Simulation summary

## Ge<sub>5</sub>C [P-62m, #189], +2% (0001) biaxial strain
PBEsol results
average DOS within approximately ±0.4 eV of the Fermi level: 0.116 states/eV per atom

## HfVSiGe [Pm], on the lattice of HfTiSiGe
PBEsol results
average DOS within approximately ±0.4 eV of the Fermi level: 0.886 states/eV per atom

## In [Cmce, #64]
PBE results
average DOS within approximately ±0.4 eV of the Fermi level: 0.299 states/eV per atom

## Zr<sub>2</sub>Ni<sub>2</sub>ZnGe [Amm2, #38], uniaxially strained by +2% along [010]
PBE results
average DOS within approximately ±0.4 eV of the Fermi level: 0.978 states/eV per atom
spin polarization near the Fermi level: 8.57 %
max. atomic spin moment m<sub>s</sub>: 0.343 μ_B
total energy per atom referenced to zero strain: 3.214 meV per atom
uniaxial tensile stress (negative in compression): 3.318 GPa

## TiMo<sub>3</sub>S<sub>4</sub>Se<sub>4</sub> [Pmm2, #25], +1% (010) biaxial strain
GFN1-xTB (tight binding) results
remark: doubtful: it relaxed to a cell whose proportions differ from the given one's by over 8%
average DOS within approximately ±0.4 eV of the Fermi level: 0.388 states/eV per atom
total energy per atom referenced to zero strain: -7.813 meV per atom
mean in-plane stress σ<sub>∥</sub> (positive = tensile): 1.480 GPa

## VO<sub>2</sub> [I4/mmm, #139]
PBEsol results
average DOS within approximately ±0.4 eV of the Fermi level: 0.480 states/eV per atom
spin polarization near the Fermi level: 52.46 %
max. atomic spin moment m<sub>s</sub>: 0.709 μ_B

## Cu<sub>2</sub>NiSnS<sub>4</sub> [Fmm2, #42]
WC results
average DOS within approximately ±0.4 eV of the Fermi level: 0.602 states/eV per atom

## MnFe<sub>2</sub>Pd<sub>2</sub>Ni<sub>7</sub> [P4mm, #99], -1% (001) biaxial strain
PBEsol results
average DOS within approximately ±0.4 eV of the Fermi level: 0.806 states/eV per atom
spin polarization near the Fermi level: -41.00 %
max. atomic spin moment m<sub>s</sub>: 3.428 μ_B
total energy per atom referenced to zero strain: 1.913 meV per atom
mean in-plane stress σ<sub>∥</sub> (positive = tensile): -2.712 GPa

## Al<sub>2</sub>B<sub>4</sub>N<sub>3</sub>P<sub>3</sub> [Cm, #8], -2% (001) biaxial strain
LDA results
average DOS within approximately ±0.4 eV of the Fermi level: 0.090 states/eV per atom

## TiP [P6<sub>3</sub>/mmc, #194]
LDA (VWN) results
average DOS within approximately ±0.4 eV of the Fermi level: 0.876 states/eV per atom
max. atomic spin moment m<sub>s</sub>: 0.000 μ_B

## Co<sub>7</sub>PtPd<sub>6</sub> [P4/mmm, #123], at a pressure of 8 GPa
WC results
average DOS within approximately ±0.4 eV of the Fermi level: 1.173 states/eV per atom
spin polarization near the Fermi level: -68.21 %
max. atomic spin moment m<sub>s</sub>: 1.865 μ_B

## Pu2C3-type Y<sub>2</sub>C<sub>3</sub>, -1.5% strain along [111], no Poisson relaxation
PBEsol results
average DOS within approximately ±0.4 eV of the Fermi level: 0.350 states/eV per atom
total energy per atom referenced to zero strain: 1.741 meV per atom
uniaxial tensile stress (negative in compression): -2.988 GPa